First-principles data

According to harmonic transition-state theory on optB88-vdW//rev-vdW-DF2, the reaction Hf(cyclo[CCHCHCHCH])(Cp)* → Hf(cyclo[CCHCHCHCH])* + (Cp)* on Hf/N-terminated HfN(100) (remark: the same calculation in rev-vdW-DF2 missed its lab check on barriers; a lower minimum than the products' lies just after the saddle; DFT didn't follow the whole path) has a common logarithm of the rate constant of the back reaction in s⁻¹ per site, at 300 °C and unit coverages of 8.1.

At the harmonic transition-state theory on RPBE//rev-vdW-DF2 level, the reaction Ru(C2H5)Cp(CO)2* + O* → Ru(C2H4)Cp(CO)2* + OH* on Ru(10-11) (remark: a ligand is bound by another atom than usual; an adsorbate's ring lies on the surface, and has nearly left its metal; the barrier may be far too high, as the path may not begin at the reactant's lowest pose; only an estimate, as no saddle converged; further bonds break past the saddle) shows a common logarithm of the rate constant of the back reaction in s⁻¹ per site, at 300 °C and unit coverages of -8.1.

At the harmonic transition-state theory on rev-vdW-DF2 level, the reaction O2* → 2 O* on Al-terminated D023-ZrAl3(110) (remark: this method missed its lab check on barriers; it probably has a faster way to split; no saddle, as the path falls straight to the products; a reactant or product has no intact minimum) shows a common logarithm of the rate constant of the back reaction in s⁻¹ per site, at 300 °C and unit coverages of -33.0.

According to harmonic transition-state theory on rev-vdW-DF2, the reaction Al(EtCp)* → Al* + (EtCp)* on Al-terminated NiAl(100) (remark: this method missed its lab check on barriers; the barrier may be far too high, as the path may not begin at the reactant's lowest pose) has a common logarithm of the rate constant of the back reaction in s⁻¹ per site, at 300 °C and unit coverages of -0.5 and a reactive sticking coefficient at 300 °C (log10) of 0.0.

At the harmonic transition-state theory on r2SCAN+rVV10//rev-vdW-DF2 level, the reaction SiH2I2* → SiH2I* + I* on Si-terminated IrSi(011) (axes b < a < c) precovered with 7.6 Si per nm² (1.57 nm² cell) (remark: the same calculation in rev-vdW-DF2 missed its lab check on clean surfaces' barriers; the surface itself rearranges; DFT didn't follow the whole path) shows a common logarithm of the rate constant of the back reaction in s⁻¹ per site, at 300 °C and unit coverages of 0.2.

According to harmonic transition-state theory on optB88-vdW//rev-vdW-DF2, the reaction MoCp2* + O* → Mo(cyclo[CCHCHCHCH])(Cp)* + OH* on Mo(111) (remark: the same calculation in rev-vdW-DF2 missed its lab check on barriers; an adsorbate's ring lies on the surface, and has nearly left its metal) has a common logarithm of the rate constant of the back reaction in s⁻¹ per site, at 300 °C and unit coverages of 6.0.

At the harmonic transition-state theory on r2SCAN+rVV10//rev-vdW-DF2 level, the splitting of adsorbed Ta(CH3)2(NH2)Cl2 into adsorbed Ta(CH3)2(NH)Cl2 and one hydrogen adatom on the nitrogen-terminated (10-11) plane of epsilon-phase TaN (remark: the same calculation in rev-vdW-DF2 missed its lab check on barriers; the barrier may be far too high, as the path may not begin at the reactant's lowest pose) shows a common logarithm of the rate constant of the back reaction in s⁻¹ per site, at 300 °C and unit coverages of -6.6.

According to harmonic transition-state theory on RPBE//rev-vdW-DF2, the reaction SiHCl3* → SiHCl2* + Cl* on Si-terminated CoSi2(111) precovered with 1.3 iPr-amd per nm² (1.49 nm² cell, iPr-amd: N,N'-diisopropylacetamidinate) has a common logarithm of the rate constant of the back reaction in s⁻¹ per site, at 300 °C and unit coverages of -4.1 and a log10 γ (reaction probability per gas-phase collision with the surface, no blocking by the layer, 300 °C) of -25.1.

At the harmonic transition-state theory on optB88-vdW//rev-vdW-DF2 level, the reaction Co(tmeda)Cl2* → Co(tmeda)Cl* + Cl* on Co(0001) (tmeda: tetramethylethylenediamine) (remark: the same calculation in rev-vdW-DF2 missed its lab check on barriers; a pose with a barely broken bond is lower; the path may not begin at the reactant's pose; it probably has a faster way to split; no saddle was found on the path; further bonds break past the saddle) shows a common logarithm of the rate constant of the back reaction in s⁻¹ per site, at 300 °C and unit coverages of 12.1.

At the harmonic transition-state theory on r2SCAN+rVV10//rev-vdW-DF2 level, the reaction CoCl2* → CoCl* + Cl* on Co/Si-terminated CoSi(100) precovered with 15.4 H per nm² (1.17 nm² cell) (remark: the same calculation in rev-vdW-DF2 missed its lab check on clean surfaces' barriers; the energy of spin polarization is rev-vdW-DF2's; the program warned about an electronic state; the barrier may be too high, as the path starts above the reactants' lowest state; the slab's lower magnetic state isn't used; may be off by tenths of an eV, from the treatment of spin) shows a common logarithm of the rate constant of the back reaction in s⁻¹ per site, at 300 °C and unit coverages of 6.1.